First-principles data

- CuHgInTe₃ in C222₁: DFT-HSE06 calculated least direct gap 0.65 eV
- Gd₂OSe₂ in Pnma: DFT-HSE06 calculated least direct gap 2.50 eV, calculated band gap with spin-orbit coupling 2.41 eV
- PbGaO(BO₃) in Pnma: DFT-HSE06 calculated least direct gap 4.45 eV
- rock salt LaP: DFT-HSE06 calculated least direct gap 0.49 eV
- suolunite (Ca2Si2O5(OH)2·H2O) in Fdd2: DFT-HSE06 calculated least direct gap 7.07 eV
- ZnAlAsSe in R3m: DFT-HSE06 calculated least direct gap 2.47 eV, calculated band gap with spin-orbit coupling 2.36 eV
- Ba₃(BO₃)As in P6₃/mmc: DFT-HSE06 calculated least direct gap 2.46 eV
- Cu₂MoO₄ in Fddd: DFT-HSE06 calculated least direct gap 2.55 eV
- Ba₂ZnO₃ in C2/c: DFT-r2SCAN calculated least direct gap 3.43 eV
- NiTi4V7O28 in R3: HSEsol calculated least direct gap 2.31 eV, density 2.83 g/cm³, energy above competing phases 106 meV/atom
- Ag2InGaS4 in I-4: DFT-HSE06 calculated least direct gap 1.83 eV
- Zn₂SnS₄ in I4̄: DFT-HSE06 calculated least direct gap 2.61 eV
- Li4SrP2 in R-3m: DFT-HSE06 calculated least direct gap 2.50 eV, calculated band gap with spin-orbit coupling 1.63 eV
- BaSm₂O₄ in Pnma: DFT-HSE06 (remark: 4f levels left out) calculated least direct gap 4.63 eV, calculated band gap with spin-orbit coupling 4.61 eV
- Mg₂HgS₃ in Fdd2: DFT-HSE06 calculated least direct gap 2.75 eV
- SrMgF₄ in Cmc2₁: DFT-HSE06 calculated least direct gap 9.15 eV
- Ag₂CuSbS₄ in I4̄2m: DFT-HSE06 calculated least direct gap 0.67 eV, calculated band gap with spin-orbit coupling 0.66 eV
- Ge3As2Te6 in R-3m: DFT-HSE06 calculated least direct gap 0.54 eV, calculated band gap with spin-orbit coupling 0.29 eV
- In2S3 in R-3m: DFT-HSE06 calculated least direct gap 1.86 eV; vs lab value: In2S3 (β, tetragonal, spinel type, I41/amd): smallest direct gap 2.03 eV
- MgAu₂F₈ in P2₁/c: DFT-HSE06 calculated least direct gap 4.20 eV, calculated band gap with spin-orbit coupling 4.07 eV
- GaSiO₃ in C2/c: DFT-HSE06 calculated least direct gap 4.29 eV
- BaSO₄ in Pnma: DFT-HSE06 calculated least direct gap 8.17 eV
- Rb₂MnO₄ in Pnma: DFT-HSE06 calculated least direct gap 1.90 eV
- Rb₂ZnGeTe₄ in I4̄2m: DFT-HSE06 calculated least direct gap 1.69 eV, calculated band gap with spin-orbit coupling 1.14 eV, density 4.82 g/cm³, energy above competing phases 14 meV/atom